[rev-vdW-DF2] hydroxylated α-cristobalite SiO2(101) (single silanols, 4.9 OH/nm²), band of the torsion of OH bonded to B (mixed with the torsion of OH bonded to Si; the higher in wavenumber of 2 such; one mode per cell) at the reacting site before the step B-O-H* + Hf(NMe2)4 → B-O-Hf(NMe2)3* + HNMe2 (earlier: BCl3 binds at O-H and loses Cl as HCl, then H2O replaces the grafted group's Cl with OH, releasing HCl (twice)), simulation cell of 1.6 nm² (remark: not checked against measurements): infrared intensity (per cell, field normal to the surface) = 0.2 km/mol
[GGA-PBEsol] a-InGaZnO4 surface at a coverage of 6.9 OH/nm², band of the bend of OH bonded to two Zn (one mode per cell) at the reacting site after the step O-H* + O-MoO2Cl* → (O)2MoO2* + HCl (earlier: MoO2Cl2 binds at O-H and loses Cl as HCl), simulation cell of 1.2 nm² (remark: not checked against measurements; one small patch, and a learned potential made the glass; the product may have lower forms; rough, from few k-points): infrared intensity (per cell, summed over both in-plane directions) = 170 km/mol
[r2SCAN+rVV10] β-Si3N4(0001) with NH2 and NH coverages of 6.0 and 6.0 nm⁻², band of the antisymmetric Ru-C stretch of CH bonded to two C and Ru (mixed with the skeletal bend at CH bonded to two C and Ru; one mode per cell) at the reacting site after the step Ru(chd)(CO)3 → Ru(chd)(CO)2* + CO (chd = 1,3-cyclohexadiene), simulation cell of 1.5 nm² (remark: not checked against measurements; the product may have lower forms): infrared intensity (per cell, field normal to the surface) = 0.1 km/mol
[GGA-PBEsol] bare m-HfO2(-111), band of the antisymmetric N-C stretch of CH3 bonded to N (mixed with the rock of CH3 bonded to N; the higher in wavenumber of 2 such; one mode per cell) at the reacting site after the step SiMe2(NMe2)2 → SiMe2(NMe2)* + NMe2*, simulation cell of 1.3 nm² (remark: not checked against measurements; the product may have lower forms; rough, from few k-points): infrared intensity (per cell, summed over both in-plane directions) = 74 km/mol